| formula | symmetry | system | method | density of states within about 0.2 eV of the Fermi level [states/eV per atom] |
|---|---|---|---|---|
| V4WC4N | R-3m | on the lattice of Ti4WC4N | HSE | 0.455 |